DFT results

crystal  case  theory  remark  result
regular O atom near the interface of amorphous SiO2 on rutile SnO2(101)  3.7 Å into the amorphous SiO2 from interface 1, total charge +1, reaction: O-H → H on another O, sought towards the channel's middle  r²SCAN  one path at one site in one model; a higher saddle may be missing; the reactants have a lower arrangement; only H's modes are counted; not checked against measurements  zero-point energy of the transition state minus that of the reactant state, with hydrogen -0.021 eV; zero-point energy contribution to the forward reaction barrier for deuterium -0.015 eV; ZPE correction to the reverse activation energy (H) -0.019 eV; zero-point energy correction to the reverse barrier for deuterium -0.013 eV; ΔE_ZPE (reaction, H) -0.003 eV; ΔE_ZPE (reaction, D) -0.002 eV
O vacancy in the vicinity of the a-SiO2/a-Hf0.5Zr0.5O2 interface  0.8 Å into the amorphous SiO2 from interface 1, total charge +1, reaction: H in the O vacancy → the vacancy + H on a nearby anion  r²SCAN  one path at one site in one model; only H's modes are counted; not checked against measurements  zero-point energy of the transition state minus that of the reactant state, with hydrogen -0.103 eV; zero-point energy contribution to the forward reaction barrier for deuterium -0.073 eV; ZPE correction to the reverse activation energy (H) -0.156 eV; zero-point energy correction to the reverse barrier for deuterium -0.110 eV; ΔE_ZPE (reaction, H) 0.052 eV; ΔE_ZPE (reaction, D) 0.037 eV
interfacial Ge dangling bond (Si₂Ge back-bonds) at SiO2 on unstrained Si0.75Ge0.25(001)  0.9 Å into the Si0.75Ge0.25 from interface 1, total charge 0, reaction: Ge-H → bare Ge + H in a nearby bond  r²SCAN  one path at one site in one model; the products have a lower arrangement; only H's modes are counted, with one too many at the saddle; the same calculation in HSE06 missed its lab check  zero-point energy of the transition state minus that of the reactant state, with hydrogen -0.018 eV; zero-point energy contribution to the forward reaction barrier for deuterium -0.013 eV; ZPE correction to the reverse activation energy (H) -0.028 eV; zero-point energy correction to the reverse barrier for deuterium -0.020 eV; ΔE_ZPE (reaction, H) 0.010 eV; ΔE_ZPE (reaction, D) 0.007 eV
an O vacancy near the interface of HfO2/SiO2 on Si0.5Ge0.5(001) strained to Si  1.1 Å into the amorphous SiO2 from interface 1, the upper (001) face of Si0.5Ge0.5 against SiO2, total charge 0, reaction: Si-Si + H2O → Si-OH + H-Si  r²SCAN  one path at one site in one model; may include a change elsewhere in the stack; only H's modes are counted, with one too many at the saddle; not checked against measurements  zero-point energy of the transition state minus that of the reactant state, with hydrogen -0.032 eV; zero-point energy contribution to the forward reaction barrier for deuterium -0.023 eV; ZPE correction to the reverse activation energy (H) 0.064 eV; zero-point energy correction to the reverse barrier for deuterium 0.045 eV; ΔE_ZPE (reaction, H) -0.096 eV; ΔE_ZPE (reaction, D) -0.068 eV
a Si dangling bond (backed by two O and one Si) near the interface of SiO2 on Si(110)  1.4 Å into the amorphous SiO2 from interface 1, total charge -1, reaction: Si-H → bare Si + H in a nearby bond  r²SCAN  one path at one site in one model; the bonds that change differ from those named; more than one step, with one saddle converged; a carrier stays in the bands, so the reacting atoms have another charge; only H's modes are counted, with one too many at the saddle; the same calculation in HSE06 missed its lab check  zero-point energy of the transition state minus that of the reactant state, with hydrogen -0.088 eV; zero-point energy contribution to the forward reaction barrier for deuterium -0.062 eV; ZPE correction to the reverse activation energy (H) -0.063 eV; zero-point energy correction to the reverse barrier for deuterium -0.044 eV; ΔE_ZPE (reaction, H) -0.026 eV; ΔE_ZPE (reaction, D) -0.018 eV
the reaction Mo(C6H6)2* + O* → Mo(cyclo[CCHCHCHCHCH])(C6H6)* + OH* on Mo(110) precovered with 9.1 O per nm²  1.75 nm² cell  rev-vdW-DF2  the barrier may be far too high, as the path may not begin at the reactant's lowest pose  zero-point vibrational energy correction to the forward reaction barrier -0.13 eV